Calculated properties

Task: estimate the r2SCAN+rVV10 result for the antipolar Pbca phase of Hf$_{0.5}$Zr$_{0.5}$O$_2$ with 12.5% Ti substitution on the cation sublattice (Hf$_{14}$Zr$_{14}$Ti$_4$O$_{64}$ SQS supercell, one configuration, matched to the polar phase's (001) plane at -2% biaxial strain, own lowest-energy orientation).
Answer: effective coordination of Ti atoms 6.3, d$_{mean}$(Ti), bond length 2.040 angstrom, effective coordination of Hf atoms 6.8, d$_{mean}$(Hf), bond length 2.132 angstrom, effective coordination of Zr atoms 6.8 and d$_{mean}$(Zr), bond length 2.144 angstrom

Task: estimate the r2SCAN+rVV10 result for rs-Al$_{0.67}$Sc$_{0.33}$N with 8.33 cation% Zn and 8.33 cation% Ti (zero stress, one Al$_{24}$Sc$_{16}$Ti$_4$Zn$_4$N$_{48}$ special quasirandom structure (SQS)).
Answer: effective coordination of Ti atoms 5.7, d$_{mean}$(Ti), bond length 2.076 angstrom, effective coordination of N atoms 5.7 and d$_{mean}$(N), bond length 2.108 angstrom

Task: estimate the r2SCAN+rVV10 result for antipolar orthorhombic (Pbca) Hf$_{0.5}$Zr$_{0.5}$O$_2$ co-doped with 6.25 cat.% Ge and 6.25 cat.% Ti (zero stress, one Hf$_{14}$Zr$_{14}$Ge$_2$Ti$_2$O$_{64}$ special quasirandom structure (SQS)).
Answer: effective coordination of Ti atoms 6.0, d$_{mean}$(Ti), bond length 2.018 angstrom, effective coordination of O atoms 3.3 and d$_{mean}$(O), bond length 2.110 angstrom

Q: What does r2SCAN+rVV10 give for an anatase cell of 16 TiO$_2$ units with indium replacing 1 of the titanium atoms and 1 Li in the interstices (configuration: lowest-energy found, stress: none, space group: Pm) (remark: not checked against measurements; functionals give different space groups)?
A: The Ti-site ECoN is 5.9, the max. Ti displacement from ideal site is 0.08 angstrom, the max. O displacement from ideal site is 0.27 angstrom, the average bond length at the Li sites is 1.932 angstrom, the shortest Li bond length is 1.901 angstrom and the Li-site ECoN is 4.5.

Task: estimate the r2SCAN+rVV10 result for the antipolar Pbca phase of ZrO$_2$ with 12.5% Ti substitution on the cation sublattice (Zr$_{28}$Ti$_4$O$_{64}$ SQS supercell, one configuration, matched to the polar phase's (001) plane at +2% biaxial strain, own lowest-energy orientation).
Answer: effective coordination of Ti atoms 6.2, d$_{mean}$(Ti), bond length 2.048 angstrom, effective coordination of Zr atoms 6.8, d$_{mean}$(Zr), bond length 2.159 angstrom, effective coordination of O atoms 3.4 and d$_{mean}$(O), bond length 2.138 angstrom